ScSb3Te6 in P2_1/m
functional: r2SCAN+rVV10
G-modulus: 10 GPa
elastic modulus (E): 26 GPa

Na3Cu4S4 in Pbam
functional: r²SCAN
K0: 45 GPa

LaPS(100) in Pnma
functional: r²SCAN
surface energy per unit area: 0.68 J/m²

SrCa(CO3)2(001) in Pmc2_1
functional: r²SCAN
remark: may be polar
surface energy per unit area: 0.90 J/m²

Li2NiGe2(201) in P4/mbm, non-spin-polarized
functional: r²SCAN
surface energy per unit area: 0.76 J/m²

wurtzite-stannite Li2CdGeS4
functional: the Wannier-Mott model (on r2SCAN's masses and permittivity)
remark: by the Wannier-Mott model
Eb (lowest singlet exciton, G0W0 QP levels): 0.141 eV

NbSbTe(20-1) in C2/m
functional: r2SCAN+rVV10
surface energy per unit area: 0.36 J/m²

YNi3ZnB(10-11) in P6/mmm, non-spin-polarized
functional: r²SCAN
surface energy per unit area: 1.89 J/m²

Ba2WO5 in P1
functional: G₀W₀@r2SCAN (with r2SCAN's spin-orbit coupling added)
smallest direct bandgap in single-shot GW (G₀W₀) with spin–orbit effects: 5.49 eV
calculated energy difference between the lowest direct and fundamental quasiparticle gaps (G₀W₀ including spin–orbit coupling): 0.15 eV

GdAuTe2 in P-42_1m
functional: HSE06
calculated minimum direct energy gap: 0.90 eV

WMo3Se8 in P-6m2
functional: r2SCAN+rVV10
mean atomic volume: 20.6 A^3/atom

Ti2MoCd in P4/mmm
functional: r²SCAN
magnetic moment per atom: 0.00 μ_B/atom

Ba2Mg3H10 in C2/m
functional: HSE06
calculated minimum direct energy gap: 4.48 eV
calculated band gap with SOC: 4.03 eV

Li2SrCl4 in I-42d
functional: HSE06
calculated minimum direct energy gap: 6.86 eV
calculated band gap with SOC: 6.84 eV

Cu2CdGeTeSe3 in Cm
functional: r2SCAN+rVV10
G-modulus: 24 GPa
elastic modulus (E): 63 GPa

Hf2NbFe8Al in P3m1
functional: r²SCAN
mass density: 9.29 g/cm^3
energy relative to competing phases: 48 meV atom⁻¹
cohesive energy Ec: 5.17 eV atom⁻¹
density of states at the Fermi level: 0.55 per eV per atom